Calculated properties

Crystal & Symmetry & Method & Remark & Result \\
\hline
Cu3POSe3 & Cm & r2SCAN meta-GGA & signs depend on the cell's orientation & electrons' part of the Pockels coefficient (r31) -5.25 pm/V; electrons' part of the Pockels coefficient (r53) -5.58 pm/V; electrons' part of the Pockels coefficient (r11) -3.57 pm/V; electrons' part of the Pockels coefficient (r23) -1.04 pm/V; electrons' part of the Pockels coefficient (r42) -1.32 pm/V; electrons' part of the Pockels coefficient (r13) -0.78 pm/V \\
Ag2Al2TeS3 & C2 & r2SCAN meta-GGA & signs depend on the cell's orientation & electrons' part of the Pockels coefficient (r32) 1.03 pm/V; electrons' part of the Pockels coefficient (r43) 1.06 pm/V; electrons' part of the Pockels coefficient (r52) 0.87 pm/V; electrons' part of the Pockels coefficient (r41) 0.83 pm/V; electrons' part of the Pockels coefficient (r63) 0.91 pm/V; electrons' part of the Pockels coefficient (r22) 0.78 pm/V \\
Sm3CuSnS7 & P63 & r2SCAN meta-GGA & signs depend on the cell's orientation & electrons' part of the Pockels coefficient (r33) 0.48 pm/V; electrons' part of the Pockels coefficient (r13) 0.17 pm/V; electrons' part of the Pockels coefficient (r51) 0.18 pm/V; electrons' part of the Pockels coefficient (r41) 0.00 pm/V \\
AgBiCr4O14 & I4 & r2SCAN meta-GGA & signs depend on the cell's orientation & electrons' part of the Pockels coefficient (r51) 0.41 pm/V; electrons' part of the Pockels coefficient (r41) 0.00 pm/V; electrons' part of the Pockels coefficient (r33) 2.25 pm/V; electrons' part of the Pockels coefficient (r13) 0.34 pm/V \\
Sr3Sc4O9 & R3 & r2SCAN meta-GGA & signs depend on the cell's orientation & electrons' part of the Pockels coefficient (r33) -0.17 pm/V; electrons' part of the Pockels coefficient (r11) 0.21 pm/V; electrons' part of the Pockels coefficient (r13) 0.07 pm/V; electrons' part of the Pockels coefficient (r22) 0.08 pm/V; electrons' part of the Pockels coefficient (r41) 0.00 pm/V; electrons' part of the Pockels coefficient (r51) 0.07 pm/V \\
kaolinite Al2Si2O5(OH)4 & - & r²SCAN and r²SCAN+rVV10 & signs depend on the cell's orientation & electrons' part of the Pockels coefficient (r33) -0.57 pm/V; electrons' part of the Pockels coefficient (r13) 0.00 pm/V; electrons' part of the Pockels coefficient (r52) -0.03 pm/V; electrons' part of the Pockels coefficient (r62) -0.08 pm/V; electrons' part of the Pockels coefficient (r53) -0.02 pm/V; electrons' part of the Pockels coefficient (r63) -0.03 pm/V \\
AgCd2InS4 & I-42m & r²SCAN and r²SCAN+rVV10 & signs depend on the cell's orientation & electrons' part of the Pockels coefficient (r63) 1.44 pm/V; electrons' part of the Pockels coefficient (r41) 1.46 pm/V \\
YInTe3 & Ama2 & r²SCAN and r²SCAN+rVV10 & signs depend on the cell's orientation & electrons' part of the Pockels coefficient (r33) 3.29 pm/V; electrons' part of the Pockels coefficient (r23) -1.64 pm/V; electrons' part of the Pockels coefficient (r51) -2.44 pm/V; electrons' part of the Pockels coefficient (r13) -2.59 pm/V; electrons' part of the Pockels coefficient (r42) -1.16 pm/V \\
Ga3AsS3 & Cm & r2SCAN meta-GGA & signs depend on the cell's orientation & electrons' part of the Pockels coefficient (r11) -3.38 pm/V; electrons' part of the Pockels coefficient (r42) 1.46 pm/V; electrons' part of the Pockels coefficient (r33) -1.19 pm/V; electrons' part of the Pockels coefficient (r51) -1.41 pm/V; electrons' part of the Pockels coefficient (r31) 1.45 pm/V; electrons' part of the Pockels coefficient (r23) 1.36 pm/V \\
Ba2MoO3F4 & Cc & r2SCAN meta-GGA & signs depend on the cell's orientation & electrons' part of the Pockels coefficient (r33) 1.69 pm/V; electrons' part of the Pockels coefficient (r31) -0.95 pm/V; electrons' part of the Pockels coefficient (r51) 0.38 pm/V; electrons' part of the Pockels coefficient (r53) -0.87 pm/V; electrons' part of the Pockels coefficient (r23) 0.61 pm/V; electrons' part of the Pockels coefficient (r21) -0.31 pm/V \\
Ca2ZrF8 & I-42m & r2SCAN meta-GGA & signs depend on the cell's orientation & electrons' part of the Pockels coefficient (r41) -0.04 pm/V; electrons' part of the Pockels coefficient (r63) -0.04 pm/V \\
MgZnSe2 & P3m1 & r²SCAN and r²SCAN+rVV10 & signs depend on the cell's orientation & electrons' part of the Pockels coefficient (r22) 1.20 pm/V; electrons' part of the Pockels coefficient (r33) 1.07 pm/V; electrons' part of the Pockels coefficient (r13) -0.63 pm/V; electrons' part of the Pockels coefficient (r51) -0.64 pm/V \\